PET-OMAD-S (machine-learned potential) run on Ag2SiS3 (Cmc21) finished: E_f = -0.4 eV atom⁻¹
hybrid DFT (HSE06) run on tetragonal Zr₂TaSi₂ (100) surface (P4/mbm), slab thickness = 6.8 Å finished: density of states within about 0.2 eV of the Fermi energy = 0.680 states/eV per atom
BEEF-vdW run on tetragonal WMoNi₂ (P4/mmm), Ta_W defect, 1 of 8 replaced finished: density of states within about 0.4 eV of the Fermi energy = 0.937 states/eV per atom
PET-OMat-S (machine-learned potential) run on tetragonal TiTa₄Mn₅ (P4/mmm) finished: bulk modulus K = 214 GPa
DFT (r2SCAN) run on tetragonal Ta₃Mo (100) surface (I4/mmm), slab thickness = 6.9 Å finished: mean nearest-neighbour distance = 2.764 angstrom, vertical distance between the film's topmost and bottommost nuclei = 4.654 angstrom, shortest interatomic distance = 2.734 angstrom
DFT (PBEsol) run on tetragonal BaNi₂SnSb (P4/nmm), Mg_Sn defect, 10% Mg doping finished: density of states within about 0.4 eV of the Fermi energy = 0.726 states/eV per atom
hybrid DFT (HSE06) run on rhombohedral ZrPd₄Al₃ (10-10) surface (R-3m), slab thickness = 3.8 Å (remark: doubtful: it includes the strain energy of another functional's geometry) finished: surface energy σ = 1.7 J m⁻²
r²SCAN+D3(BJ) run on monoclinic Cs₂CaCd₂O₄ (C2/m), As_O defect (6-fold site), 1 of 12 replaced finished: substitution energy E_sub = 4.3 eV
hybrid DFT (HSE06) run on orthorhombic ZnSiO₃ (zinc metasilicate) (Pnc2), (010) face, slab thickness = 7.2 Å finished: mean nearest-neighbour distance = 1.710 angstrom, vertical distance between the film's topmost and bottommost nuclei = 7.155 angstrom, shortest interatomic distance = 1.595 angstrom
rMS-RPBEl run on Si5CGe4 (P1) finished: density of states within about 0.4 eV of the Fermi energy = 0.045 states/eV per atom
DFT (r2SCAN) run on tetragonal Y₂Ni₄CuAs₃ (P-4m2) finished: lattice parameter along the a axis = 4.022 angstrom, c lattice constant = 9.498 angstrom
SevenNet-0 (machine-learned potential) run on triclinic Ca₄Cu (P-1), neutral V_Ca defect (10-fold site), 30-site supercell, μ_Cu at the Cu-rich limit (remark: doubtful: a label or description may not fit the structure that was computed) finished: formation enthalpy = 0.6 eV
PET-OMAD-S (machine-learned potential) run on monoclinic Mg₂CdZnS₄ (Cm) finished: lowest zone-center optical phonon frequency (negative if imaginary) = 53.16 cm-1
B3PW91 run on LiNbO3-type magnesium titanate, vanadium at the Ti position, 1 of 8 replaced finished: calculated ε(lowest unoccupied) − ε(highest occupied) = 2.699 eV, total magnetic moment per cell = 1 Bohr magnetons, maximum spin magnetic moment on a single atom = 0.936 Bohr magnetons
DFT (r2SCAN) run on orthorhombic RbKPt₂O₄ (010) surface (Amm2), slab thickness = 7.1 Å finished: density of states within about 0.2 eV of the Fermi energy = 0.530 states/eV per atom
hybrid DFT (HSE06) run on rhombohedral Ba₂Mg₁₇ (R-3m), Ca_Ba defect, 1 of 4 replaced finished: substitution energy E_sub = 0.6 eV
MS-B86bl run on Ca3Mg2Al7 (C2/m) finished: density of states within about 0.4 eV of the Fermi energy = 0.398 states/eV per atom
DFT (r2SCAN) run on Ti4GaSiC2 (P-6m2), neutral Ga-on-Ti antisite (site 2 of 2), 32-atom cell finished: mean outward relaxation of the nearest neighbours around the defect = 0.045 angstrom, largest atomic shift in the host crystal = 0.046 angstrom
HSE12s run on tetragonal Sr₂PtH₄ (I4/mmm), Rh_Pt defect, 1 of 5 replaced finished: calculated ε(lowest unoccupied) − ε(highest occupied) = 0.584 eV, total magnetic moment per cell = 1 Bohr magnetons
DFT (r2SCAN) run on Sc6ZrSe8 (I4/mmm) finished: lattice parameter along the a axis = 7.677 angstrom, c lattice constant = 10.86 angstrom
DFT (r2SCAN) run on tetragonal Ba₄MgIn (110) surface (P4/mmm), slab thickness = 12.0 Å finished: vacuum work function = 2.5 eV
mBEEF run on orthorhombic RuIr₃Si₂ (Pmc2₁) (remark: doubtful: it includes the strain energy of another functional's geometry) finished: E_f = -0.5 eV atom⁻¹
r²SCAN+SOC run on orthorhombic La₂Pt₅Zn₅ (Pmmm), neutral V_Pt defect (next to 4 Pt and 4 Zn), 24-atom simulation cell, with respect to the elemental phases finished: formation enthalpy = 1.8 eV
r²SCAN+rVV10 run on monoclinic Ti₂MnSe₃S₃ (Cm) finished: magnetic moment per atom = 0.3 Bohr magnetons per atom